First-principles data

With DFT-PBEsol, we obtain for a S atom occupying a Bi lattice site (8-fold site) in ruthenium bismuth oxide (RuBi2O6) (#12) (1 out of 8) an energy of substitution of 1.3 eV.

Calculations on a B atom occupying an Al lattice site (site 1 of 3) in indium gallium aluminum arsenide (In3Ga2Al3As8) (#8) (1 out of 9) with r²SCAN+D3(BJ) yield an energy of substitution of 2.0 eV.

With DFT-PBEsol, we obtain for a Bi atom occupying a Sn lattice site (site 1 of 4) in Au3CuSn4 intermetallic (#164) (1 out of 24) an energy of substitution of 0.4 eV.

Calculations on As substituting for Ge (next to 3 Si and 1 Sn) in SnSi5Ge6 (P2) (1 in 12) with DFT-r2SCAN (remark: doubtful) yield an energy of substitution of 0.5 eV.

With DFT-HSE06, we obtain for As substituting for Sb (site 1 of 3) in In8P5Sb3 (P1) (1 in 6) (remark: doubtful: it includes the strain energy of another functional's geometry) an energy of substitution of -0.4 eV.

With DFT-r2SCAN, we obtain for a Cu atom occupying a Zn lattice site in calcium zinc silicide (CaZnSi) (#194) (1 out of 8) an energy of substitution of 0.1 eV.

Calculations on an I atom occupying a Se lattice site (site 5 of 5) in Cd4Mg2Se5Te (#1) (1 out of 20) with SG4 (remark: doubtful: it includes the strain energy of another functional's geometry) yield an energy of substitution of 0.9 eV.

Calculations on Ge substituting for Sb in FrMnSb (P4/nmm) (1 in 8) with DFT-r2SCAN yield an energy of substitution of 1.5 eV.

Calculations on Pd substituting for Pt (site 1 of 5) in Pt12InSn3 (P4/mmm) (1 in 24) with PET-OMat-S (machine-learned potential) yield an energy of substitution of -0.2 eV.

With DFT-PBEsol, we obtain for a Hg atom occupying an Al lattice site in scandium indium aluminum nitride (ScInAl2N4) (#12) (1 out of 8) an energy of substitution of 6.9 eV.

Calculations on a P atom occupying a S lattice site (site 4 of 4) in tantalum tungsten vanadium sulfide (TaWV2S8) (#187) (1 out of 24) with rVV10 yield an energy of substitution of 1.8 eV.

Calculations on Zn substituting for W (8-fold site) in W2As3 (C2/m) (1 in 12) with DFT-HSE06 yield an energy of substitution of 1.7 eV.

With DFT-PBEsol, we obtain for a Sn atom occupying an In lattice site (site 1 of 3) in Ga3In3P2Sb4 (#8) (1 out of 9) an energy of substitution of 0.2 eV.

Calculations on an In atom occupying a Cd lattice site (site 4 of 7) in Cd7S6Se (#1) (1 out of 14) with DFT-PBEsol yield an energy of substitution of 0.8 eV.

With DFT-r2SCAN, we obtain for a Ge atom occupying a Si lattice site in Be2Si2P3As (#5) (1 out of 16) (remark: doubtful: the cell isn't fully relaxed) an energy of substitution of 0.4 eV.

Calculations on Te substituting for I in SrHOI (P63mc) (1 in 8) with r²SCAN+rVV10 yield an energy of substitution of 2.5 eV.